Computed values

Within DFT (PBEsol), rhombohedral PdRhSe3 in R-3, No. 148 is found to have a D(E) averaged from about 0.2 eV below to about 0.2 eV above EF of 0.613 states/eV per atom, a VRH shear modulus G of 26.61 GPa, a VRH Young's modulus of 74.26 GPa, a second-order elastic constant C11 of 173.5 GPa, a second-order elastic constant C12 of 108.0 GPa and a second-order elastic constant C13 of 102.4 GPa.
A (110) slab of tetragonal Sc3AuAl2 in P4/mmm, No. 123 (d_slab = 4.8 Å) was studied in AM05, where its D(E) averaged from about 0.2 eV below to about 0.2 eV above EF equals 1.166 states/eV per atom.